Task: estimate the r²SCAN+rVV10 result for Ca2(O2)F2 [C2/m].
Answer: B_0 95 GPa

Q: What does DFT (r2SCAN) give for Sb1 Se3 Y1 [Pnma]?
A: The B_0 is 39 GPa.

Q: What does DFT (r2SCAN) give for Mn2 Si1 [P-62m]?
A: The B_0 is 142 GPa.

Q: What does DFT (r2SCAN) give for HfGeTe [P4/nmm]?
A: The B_0 is 41 GPa.

Task: estimate the DFT (r2SCAN) result for Nb3 W1 [Immm].
Answer: B_0 202 GPa

Task: estimate the DFT (r2SCAN) result for F1 K1 Nb1 O2 [P4/mmm].
Answer: B_0 143 GPa

Task: estimate the DFT (r2SCAN) result for B2 Ba3 F1 Li1 O11 Ta2 [Amm2].
Answer: B_0 112 GPa

Task: estimate the DFT (r2SCAN) result for ScGa2Al [P4/mmm].
Answer: B_0 87 GPa